| crystal | symmetry | system | functional | interatomic distance d_P–O from the defect P, averaged over 4 adjacent O atoms [Å] |
|---|---|---|---|---|
| HfO4Si | I41/amd, #141 | phosphorus–titanium defect pair (P_Si–Ti_Hf), q = -1, point group Cs | PBEsol at r²SCAN's lattice | 1.547 |